First-principles data

HgPb₃S₂Se₂ (space group No. 160) was studied in PBEsol, where its enthalpy of formation equals -0.41 eV atom⁻¹.

Ge5Se7 (space group C2/m) was studied in MACE-MPA-0 (machine-learned potential) (remark: doubtful: it relaxed to a cell whose proportions differ from the given one's by over 8%), where its enthalpy of formation equals -0.18 eV atom⁻¹.

Within PBEsol, AuAsF4 (space group Pmn21) is found to have an enthalpy of formation of -1.35 eV atom⁻¹.

sodium nickel chloride (Na₂NiCl₅) (space group No. 107) was studied in LDA (remark: doubtful: it includes the strain energy of another functional's geometry), where its enthalpy of formation equals -1.24 eV atom⁻¹.

Within PET-OMat-S (machine-learned potential), VNi₃ intermetallic (space group No. 194) is found to have an enthalpy of formation of -0.23 eV atom⁻¹.

hafnium scandium nitride (Hf₅Sc₂N₃) (space group No. 166) was studied in PET-MAD-S 1.6 (machine-learned potential), where its enthalpy of formation equals -1.14 eV atom⁻¹.

Within HSE06, 2H-cesium nickel fluoride (FM state) (remark: doubtful: it includes the strain energy of another functional's geometry) is found to have an enthalpy of formation of -2.67 eV atom⁻¹.

Within PBEsol, Li2CaNb2O7 (space group I4/mmm) is found to have an enthalpy of formation of -2.76 eV atom⁻¹.

Within PBEsol, gold germanide (Au₃Ge) (space group No. 221) is found to have an enthalpy of formation of 0.08 eV atom⁻¹.

Within PBEsol, Sc4PdAg3 (space group P4/mmm) is found to have an enthalpy of formation of -0.45 eV atom⁻¹.

Within SevenNet-l3i5 (machine-learned potential), molybdenum cobalt germanide (MoCoGe) (space group No. 62) is found to have an enthalpy of formation of -0.25 eV atom⁻¹.

Within HSE06, H₂HfN₂Ti (space group No. 99) (remark: doubtful: it includes the strain energy of another functional's geometry) is found to have an enthalpy of formation of -0.90 eV atom⁻¹.

Within SevenNet-l3i5 (machine-learned potential), MoCo₂Ni intermetallic (space group No. 119) is found to have an enthalpy of formation of -0.12 eV atom⁻¹.

Within r2SCAN, HfS₃TeV (space group No. 156) (remark: doubtful: it includes the strain energy of another functional's geometry) is found to have an enthalpy of formation of -1.28 eV atom⁻¹.

Within PBEsol, yttrium scandium indium nitride (YSc₄InN₆) (space group No. 156) is found to have an enthalpy of formation of -1.62 eV atom⁻¹.

Nb2VAu2 (space group I4/mmm) was studied in RPA@r2SCAN, where its enthalpy of formation equals -0.13 eV atom⁻¹.

yttrium copper silicide (YCuSi) (space group No. 194) was studied in r2SCAN, where its enthalpy of formation equals -0.75 eV atom⁻¹.

Within LDA, Ta₃VRh₂ intermetallic (space group No. 42) (remark: doubtful: it includes the strain energy of another functional's geometry) is found to have an enthalpy of formation of -0.18 eV atom⁻¹.

Cl₆GeK₂ (space group No. 87) was studied in PBEsol+D3 (remark: doubtful), where its enthalpy of formation equals -1.70 eV atom⁻¹.

ordered ReS₁.₅Se₀.₅ (space group No. 160) was studied in rVV10, where its enthalpy of formation equals -0.27 eV atom⁻¹.

CNPt₄Zr₄ (space group No. 12) was studied in PBEsol, where its enthalpy of formation equals 0.26 eV atom⁻¹.

Sc₃Zn intermetallic (space group No. 221) was studied in RPA@r2SCAN (remark: doubtful: it includes the strain energy of another functional's geometry), where its enthalpy of formation equals -0.07 eV atom⁻¹.

tantalum telluride (Ta₈Te₃) (space group No. 166) was studied in rev-vdW-DF2, where its enthalpy of formation equals 0.35 eV atom⁻¹.

Within PBEsol, sodium actinium iron sulfide (NaAc₂FeS₆) (space group No. 225) is found to have an enthalpy of formation of -1.22 eV atom⁻¹.

Li₂MgSiTe₄ (space group No. 121) was studied in PET-OMat-S (machine-learned potential), where its enthalpy of formation equals -0.63 eV atom⁻¹.

Within r2SCAN, Ba2PbTeO6 (space group C2/m) is found to have an enthalpy of formation of -2.17 eV atom⁻¹.

IrNi₁₂Ga₃ intermetallic (space group No. 123) was studied in PBEsol, where its enthalpy of formation equals -0.23 eV atom⁻¹.

Within PBEsol, CaF₆S (space group No. 12) is found to have an enthalpy of formation of -2.36 eV atom⁻¹.

AsLa₄P₂Se (space group No. 10) was studied in PBEsol, where its enthalpy of formation equals -1.73 eV atom⁻¹.

Within PET-MAD-S 1.6 (machine-learned potential), AsAt₃P₂Sr₆ (space group No. 12) (C2/m-ordered, unlike-pair fraction 33%) is found to have an enthalpy of formation of -1.63 eV atom⁻¹.

TaAu₂ intermetallic (space group No. 65) was studied in r2SCAN, where its enthalpy of formation equals 0.12 eV atom⁻¹.

Y2HfCu6 (space group P6/mmm) was studied in HSE06 (remark: doubtful: it includes the strain energy of another functional's geometry), where its enthalpy of formation equals -0.12 eV atom⁻¹.